{"formula": "amorphous SiO₂ with 4.1 OH groups/nm²", "case": "surface O atom (bonded to Si, and to Zn of the adsorbate; 0.4 Å below the adsorbate-free surface's top heavy atom; one of 2 alike) beside the adsorbed product of the step O-H* + O-Zn(OH)* → (O)2Zn* + H2O (earlier: ZnMe2 binds at O-H and loses Me as CH4, then H2O replaces the grafted group's Me with OH, releasing CH4), adsorption density 0.69 nm⁻²", "xc": "r²SCAN ΔSCF on r²SCAN+rVV10 geometries", "remark": "its lab check passed, but had no case like this; one small patch, and a learned potential made the glass; the surface is metastable, as it has a lower form; the product may have lower forms", "O 1s BE (vs. E_vac of the adsorbate-free surface, one-point calibration to experiment) [eV]": 536.88, "oxygen 1s core-electron binding energy shift (ΔCEBE) from the same level in the substrate [eV]": -1.33, "O 1s initial-state shift vs. the substrate line [eV]": -1.04, "relaxation contribution to the O 1s chemical shift with respect to the substrate peak [eV]": -0.29}
{"formula": "clean m-ZrO₂(1̄11)", "case": "O atom (bonded to C, and to Zr of the surface) of intact adsorbed CF3COOH, adsorption density 0.75 nm⁻²", "xc": "PBEsol ΔSCF on r²SCAN+rVV10 geometries", "remark": "its lab check passed, but had no case like this; at best metastable, as a reacted form is lower; a bond of the surface opens", "O 1s BE (vs. E_vac of the adsorbate-free surface, one-point calibration to experiment) [eV]": 536.55, "oxygen 1s core-electron binding energy shift (ΔCEBE) from the same level in the substrate [eV]": 1.21}
{"formula": "bare monoclinic HfO2(001)", "case": "surface O atom (bonded to Hf, and to W of the adsorbate; 1.1 Å above the adsorbate-free surface's top heavy atom) beside intact adsorbed WF6, coverage 0.95 per nm²", "xc": "r²SCAN ΔSCF on r²SCAN+rVV10 geometries", "remark": "its lab check passed, but had no case like this; the surface is metastable, as it has a lower form; at best metastable, as a reacted form is lower; a bond of the surface opens; less sure, as electrons probably drifted into a level that the hole pulls down", "O 1s BE (vs. E_vac of the adsorbate-free surface, one-point calibration to experiment) [eV]": 537.98, "oxygen 1s core-electron binding energy shift (ΔCEBE) from the same level in the substrate [eV]": 1.93, "relaxation contribution to the O 1s chemical shift with respect to the substrate peak [eV]": 0.10}
{"formula": "hydroxylated (0001) surface of wurtzite ZnO with 5.6 bridging OH groups per nm²", "case": "surface O atom (bonded to 2 H and Zn; donating an H bond to O; 0.6 Å above the adsorbate-free surface's top heavy atom) beside intact adsorbed acetylacetone (enol), adsorption density 0.92 nm⁻²", "xc": "HSE06 ΔSCF on r²SCAN+rVV10 geometries", "remark": "the slab has an unscreened polarization field; the slab's own field lowers the top's lines by roughly 0.2 eV against the substrate's; at best metastable, as a reacted form is lower; a bond of the surface opens", "O 1s BE (vs. E_vac of the adsorbate-free surface, one-point calibration to experiment) [eV]": 536.43, "oxygen 1s core-electron binding energy shift (ΔCEBE) from the same level in the substrate [eV]": 3.31}
{"formula": "hydroxylated α-Al2O3(0001), with 15.3 bridging OH per nm²", "case": "O atom (in a molecule with no bond to the surface; bonded to C; one of 3 alike) of intact adsorbed tricarbonyl(1,3-cyclohexadiene)ruthenium, coverage 0.73 per nm²", "xc": "PBEsol ΔSCF on r²SCAN+rVV10 geometries", "remark": "its lab check passed, but had no case like this", "O 1s BE (vs. E_vac of the adsorbate-free surface, one-point calibration to experiment) [eV]": 538.27, "oxygen 1s core-electron binding energy shift (ΔCEBE) from the same level in the substrate [eV]": 3.93}
{"formula": "amorphous InGaZnO₄ with 6.9 OH groups/nm²", "case": "surface O atom (bonded to Zn and Ga, and to Si of the adsorbate; 0.5 Å below the adsorbate-free surface's top heavy atom) beside intact adsorbed SiH2(NEt2)2, adsorption density 0.43 nm⁻²", "xc": "r²SCAN ΔSCF on r²SCAN+rVV10 geometries", "remark": "its lab check passed, but had no case like this; one small patch, and a learned potential made the glass; the surface is metastable, as it has a lower form; at best metastable, as a reacted form is lower; a bond of the surface opens", "O 1s BE (vs. E_vac of the adsorbate-free surface, one-point calibration to experiment) [eV]": 535.42, "oxygen 1s core-electron binding energy shift (ΔCEBE) from the same level in the substrate [eV]": 0.87, "O 1s initial-state shift vs. the substrate line [eV]": 0.18, "relaxation contribution to the O 1s chemical shift with respect to the substrate peak [eV]": 0.69}
{"formula": "hydroxylated anatase TiO₂(001) surface (4.7 terminal OH/nm²)", "case": "O atom (in C6H15O3Ti; bonded to C and Ti; one of 2 alike) of the adsorbed product of the step O-H* + Ti(OEt)4 → O-Ti(OEt)3* + EtOH, adsorption density 0.78 nm⁻²", "xc": "r²SCAN ΔSCF on r²SCAN+rVV10 geometries", "remark": "its lab check passed, but had no case like this; the real surface's full reconstruction is left out; the product may have lower forms", "O 1s BE (vs. E_vac of the adsorbate-free surface, one-point calibration to experiment) [eV]": 536.77, "oxygen 1s core-electron binding energy shift (ΔCEBE) from the same level in the substrate [eV]": 1.12, "O 1s initial-state shift vs. the substrate line [eV]": 0.12, "relaxation contribution to the O 1s chemical shift with respect to the substrate peak [eV]": 1.00}